Calculated properties

Formula  Case  Method  Remark  Shortest bond from adsorbate Ir to surface Si [Å]  Shortest bond from adsorbate Ir to surface Ir [Å]  Shortest bond from adsorbate Cl to surface Si [Å]  Longest Ir-Cl bond length within the adsorbate [Å]
IrCl3 adsorbed on Si-terminated IrSi(011) (axes b < a < c) precovered with 7.6 CH3 per nm²  cell cross-section 1.57 nm^2  rev-vdW-DF2  the layer rearranges into a higher form than its reference, and a lower one may exist; it may split as it lands  2.21  2.67  2.27  2.60